Calculated properties

AgYSe2 in P3m1 / SevenNet-l3i5 (machine-learned potential) / G_VRH: 9.14 GPa / polycrystalline Young's modulus (Hill): 25.49 GPa / second-order elastic constant C11: 50.69 GPa / second-order elastic constant C12: 39.93 GPa / second-order elastic constant C13: 32.54 GPa / second-order elastic constant C33: 51.00 GPa